First-principles data

r2SCAN+rVV10 run on 2L-Al2Si2O5(OH)4 (SG 1) finished: gap between the layers' outermost nuclei = 1.69 Å